formula, symmetry, functional, remark, "energy of mixing ΔE_mix (reference states: Cs2AgSbCl6 and K2AgSbCl6, both in space group Fm-3m) [meV atom⁻¹]"
CsKAgSbCl6, "F-43m, No. 216", PBEsol+D3, doubtful: the cell and its end members may not have kept one structure, 0.379